crystal, space group, system, functional, remark, result
scandium aluminate perovskite, Pnma, V_{Sc} defect, r²SCAN with HSE06 band edges, -, emission width at 300 K (electron capture at charge -2) 0.71 eV
IGZO (InGaZnO₄), P2/m, "Mg_{Zn}-W_{In} pair, ordered alloy", PBE0, -, transition level above valence band (+2/+1) 2.99 eV
ordered Hf₀.₅Zr₀.₅O₂, Pc, "Sr_{Hf}-Y_{Zr} pair, ordered alloy", HSE, the host may rearrange around Sr_Hf–Y_Zr(+1); the host may rearrange around Sr_Hf–Y_Zr(0), transition level above valence band (+1/0) 0.67 eV; transition level below conduction band (+1/0) 4.91 eV
RbH2PO3, P21/c, "Tb on Rb's site, site 4e at 0.05 0.02 0.23, in equilibrium with the phases into which the crystal would decompose", r²SCAN with HSE06 band edges, further charges may be stable, formation energy with Fermi level in mid gap 2.60 eV
SrSnS₃, Pnma, "Sn_{S} defect, Wyckoff position 4c at (0.47, 0.25, 0.1)", HSE, -, transition level above valence band (+4/+2) 0.74 eV; transition level below conduction band (+4/+2) 0.87 eV; transition level above valence band (+2/+1) 0.90 eV; transition level below conduction band (+2/+1) 0.71 eV; transition level above valence band (-1/-2) 1.51 eV; transition level below conduction band (-1/-2) 0.10 eV
Si₂(CN₂)N₂, Aea2, "Si_{N} defect, Wyckoff position 8b (0.03, 0.09, 0.06), chemical potentials fixed by the host's decomposition products", r²SCAN with HSE06 band edges, further charges may be stable, formation energy with Fermi level in mid gap 7.36 eV
gallium nitride (GaN), -, "diffusion of Ga-site Zn via Ga vacancies, charge state -4", CCSD(T) embedded in RPA+, "The guest and the vacancy have formal charges of one sign, so they may repel, and be kept together only by the definition; this method missed its lab check", migration barrier (within the (0 0 1) plane) 2.29 eV
GeSb2Te4, R3m, interstitial H, r²SCAN+rVV10 with HSE06 band edges, further charges may be stable, transition level above valence band (+1/-1) 0.33 eV; transition level below conduction band (+1/-1) 0.07 eV
AgNTe2, Cmmm, "(110) surface, ending in half a plane of Te over Ag, pattern: 2 of 2 that end so", r²SCAN+rVV10, -, work function 5.02 eV
Ti₂IrTe₆, C2/m, -, r²SCAN+rVV10, -, exfoliation energy 21.0 meV/Å²; exfoliation energy 83 meV/atom; exfoliation energy from a better stacking 21.4 meV/Å²; layer states at Fermi level 0.26 per eV per atom; layer work function 4.79 eV
Pt₂GaSn (0 0 1), P2₁/m, Ga termination above 2 Pt, r²SCAN, -, outer atoms move out from slab middle (Ga) -0.21 Å
Ca₃HgBr₈, R3̄m, -, r²SCAN+rVV10, -, exfoliation energy 10.7 meV/Å²; exfoliation energy 54 meV/atom; layer ionisation energy 7.53 eV
Fe₃Al₂Si₃, P1̄, "V_{Si} defect, 2i site at (0.28, 0.04, 0.53), under the growth conditions most favorable for the defect", r²SCAN with HSE06 band edges, further charges may be stable, formation energy with Fermi level at valence band top (charge -4) 2.97 eV
aluminum nitride (AlN), -, Ga_{Al}-V_{Al} pair, HSE, Ga_Al–v_Al can rearrange into a lower defect; v_Al can rearrange into a lower defect, binding energy (positive if they attract) (Ga_Al(0) + v_Al(+1) → Ga_Al–v_Al(+1)) 0.01 eV; binding energy (positive if they attract) (Ga_Al(0) + v_Al(0) → Ga_Al–v_Al(0)) 0.01 eV; binding energy (positive if they attract) (Ga_Al(0) + v_Al(-1) → Ga_Al–v_Al(-1)) 0.03 eV; binding energy (positive if they attract) (Ga_Al(0) + v_Al(-2) → Ga_Al–v_Al(-2)) 0.02 eV; binding energy (positive if they attract) (Ga_Al(0) + v_Al(-3) → Ga_Al–v_Al(-3)) 0.00 eV
C₅H₆AgNO₃, P2₁/c, -, r²SCAN+rVV10, -, exfoliation energy 22.5 meV/Å²; exfoliation energy 32 meV/atom; layer ionisation energy 4.58 eV; layer electron affinity 1.19 eV
YAG garnet, -, Ti_{Y} defect, r²SCAN with HSE06 band edges, -, unpaired electrons (charge +1) 0.00; unpaired electrons (charge 0) 1; unpaired electrons (charge -1) 2
tantalum nitride (TaN), P6̄m2, "diffusion of Ta-site Mg via Ta vacancies, WC-type", r²SCAN, -, migration barrier (within the (0 0 1) plane) 3.29 eV; top of the highest hop in which the guest moves 1.26 eV; upper bound on the migration barrier (in all three dimensions) 4.57 eV
zinc-blende cadmium sulfide, -, Moᵢ defect, r²SCAN with HSE06 band edges, further charges may be stable, unpaired electrons (charge +4) 2; unpaired electrons (charge +3) 3; unpaired electrons (charge +2) 4; unpaired electrons (charge +1) 5
smithsonite (ZnCO3), R-3c, Cl on O's site, HSE, -, transition level above valence band (+1/-1) 3.98 eV; transition level below conduction band (+1/-1) 1.84 eV
calcium fluoride (CaF₂), Pnma, "V_{F} defect, Wyckoff 4c, x = 0.48, y = 0.25, z = 0.84, in the chemical potential limit that most favors the defect", r²SCAN with HSE06 band edges, -, formation energy with Fermi level at valence band top (charge +1) -6.69 eV; formation energy with Fermi level at valence band top (charge 0) 0.70 eV; formation energy with Fermi level at valence band top (charge -1) 9.13 eV
Zr₈Pd₃Zn (1 0 0), P4/mmm, Zr₄Pd₂ termination above Zr₄PdZn, r²SCAN, -, work function 3.55 eV
lithium boron nitride (Li₃BN₂), P2₁/c, "Liᵢ defect, growth conditions giving the lowest defect formation energy", r²SCAN with HSE06 band edges, -, formation energy with Fermi level at valence band top (charge +1) -2.03 eV
CdBeSe₂, Pna2₁, -, r²SCAN with HSE06 band edges, -, p type limit above valence band -0.38 eV; n type limit below conduction band 0.22 eV
Bi₁₂SnO₂₀, I23, "V_{O} defect, Wyckoff position 8c at (0.19, 0.19, 0.19)", r²SCAN with HSE06 band edges, further charges may be stable, zero phonon line (hole capture at charge 0) 2.23 eV; relaxation energy (hole capture at charge 0) 0.96 eV; mean phonon energy (hole capture at charge 0) 27 meV; lower bound on the Huang Rhys factor (hole capture at charge 0) 36.2; classical barrier to nonradiative capture (hole capture at charge 0) 0.41 eV; emission peak if radiative (hole capture at charge 0) 1.26 eV